Q: What does DFT (r2SCAN) give for the Nb-V compound Nb3V in No. 63?
A: The closest V–V contact distance is 2.77 Å and the distance between the nearest niobium and vanadium atoms is 2.79 Å.

Q: What does DFT (r2SCAN) give for Ca2Pt2Al in C2/c?
A: The distance between the nearest platinum and aluminum atoms is 2.50 Å and the distance between the nearest calcium and platinum atoms is 3.06 Å.

Task: estimate the r2SCAN+rVV10 result for In2SbSe in No. 123.
Answer: distance between the nearest indium and antimony atoms 2.94 Å and distance between the nearest indium and selenium atoms 2.94 Å

Q: What does DFT (r2SCAN) give for the Zn-Ga-Al compound Zn3GaAl in No. 186?
A: The closest Zn–Zn contact distance is 2.68 Å, the distance between the nearest zinc and aluminum atoms is 2.74 Å and the distance between the nearest zinc and gallium atoms is 2.79 Å.

Task: estimate the r2SCAN+rVV10 result for the Ca-Au-Bi compound CaAu4Bi4 in No. 87.
Answer: closest Au–Au contact distance 2.82 Å, distance between the nearest gold and bismuth atoms 2.84 Å and distance between the nearest calcium and gold atoms 3.15 Å

Q: What does r2SCAN+U+rVV10 give for MnInCl6 (manganese indium chloride) in No. 5?
A: The distance between the nearest manganese and chlorine atoms is 2.29 Å and the distance between the nearest indium and chlorine atoms is 2.49 Å.

Task: estimate the DFT (r2SCAN) result for the Ca-Pt compound Ca5Pt3 in No. 140.
Answer: distance between the nearest calcium and platinum atoms 2.91 Å and closest Pt–Pt contact distance 2.98 Å

Task: estimate the DFT (r2SCAN) result for Hf6GeBi2 in No. 189.
Answer: distance between the nearest hafnium and germanium atoms 2.68 Å and distance between the nearest hafnium and bismuth atoms 2.95 Å